* electron-impact fragmentation of MnS<sub>2</sub> gas into the cation MnS⁺ and the atomic anion S⁻: r²SCAN-D4//ωB97X-D3(BJ) (remark: not checked against measurements) 0 K thermochemical threshold energy 9.23 eV